| crystal | case | method | remark | adsorption energy relative to the isolated gas-phase atom (positive = exothermic) [eV] |
|---|---|---|---|---|
| a single Re adatom on bare β-Mo2N(001) | unreacted with the surface | RPBE | the same calculation in r2SCAN+rVV10 missed its lab check; rests on an intact structure that is metastable against reacting with the surface | 4.29 |
| a single Zn adatom on bare ZrN(100) | unreacted with the surface | RPBE | the same calculation in r2SCAN+rVV10 missed its lab check | 0.13 |
| a single Zn adatom on α-cristobalite SiO2(101) with 4.9 single silanols per nm² | unreacted with the surface | HSE06+D3(BJ)//r²SCAN+rVV10 | the same calculation in r2SCAN+rVV10 missed its lab check | 0.28 |
| Fe adatom on Co(0001) | unreacted adsorbed state | RPBE | the same calculation in r2SCAN+rVV10 missed its lab check | 3.43 |
| one adsorbed Sb atom on the bare (110) surface of InP | unreacted adsorbed state | r²SCAN+rVV10 | this method missed its lab check | 2.02 |
| one adsorbed Sn atom on the bare (110) surface of GaAs | unreacted adsorbed state | r²SCAN+rVV10 | this method missed its lab check | 2.66 |
| one adsorbed Pt atom on the bare (110) surface of RuO2 | unreacted adsorbed state | DFT (PBEsol) | the same calculation in r2SCAN+rVV10 missed its lab check; the program warned about an electronic state; the slab's magnetism may be an artefact | 3.68 |
| one adsorbed In atom on the bare (110) surface of RuAl | unreacted adsorbed state | DFT (PBEsol) | the same calculation in r2SCAN+rVV10 missed its lab check | 3.56 |
| a single Fe adatom on β-Si3N4(10-10) with 4.5 NH2 and 4.5 NH per nm² | unreacted with the surface | DFT (PBEsol) | the same calculation in r2SCAN+rVV10 missed its lab check; may include a change of the surface itself; rests on an intact structure that is metastable against reacting with the surface | 1.18 |
| single Au atom adsorbed on monolayer 1T-PtSe2 | unreacted adsorbed state | r²SCAN+rVV10 | this method missed its lab check | 1.55 |
| single Au adatom on bare CoSi2(111), ending in a Si-Co-Si trilayer | unreacted adsorbed state | r²SCAN+rVV10 | this method missed its lab check | 4.16 |